1. ScBr2I [C2/m], under biaxial strain of -1.2% in the (001) plane: TASK computed direct band gap 3.539 eV
2. LaRu12 [I4/mmm]: r2SCAN meta-GGA average volume per atom 15 Å3/atom